crystal	space group	system	theory	remark	N↑ − N↓ summed over all In atoms [electrons]	N↑ − N↓ summed over all O atoms [electrons]
bixbyite In₂O₃	Ia3̄	V_O, defect charge +1, electron spin 1/2, point symmetry ~C1	DD-PBE0 on HSE06 geometries	probably depends on the cell's size	0.49	0.51